Simulation summary

Compound & System & Theory & Remark & Minimum adsorbate–surface Ir–B distance [Å] & Minimum adsorbate–surface C–B distance [Å] & Maximum Ir–C bond distance in the adsorbate [Å] & Longest intra-adsorbate C-C bond length [Å] & Maximum Ir–O bond distance in the adsorbate [Å] & Maximum C–O bond distance in the adsorbate [Å] \\
\hline
adsorbed Ir(C$_2$H$_4$)$_2$(acac) on iridium (111) carrying 23.0 B adatoms/nm² & 1.61 nm² cell, acac: acetylacetonate & rev-vdW-DF2 & the layer has a lower arrangement that the search missed; the search may have missed a lower arrangement of the layer & 2.15 & 1.67 & 2.18 & 1.50 & 2.35 & 1.25 \\